Calculations on Al4ZrSiO10 (Amm2, #38) with GGA-PBEsol (remark: doubtful: the cell and its end members may not have kept one structure) yield a mixing enthalpy with respect to Cmcm Al2SiO5 and Cmcm Al2ZrO5 of 21.15 meV per atom.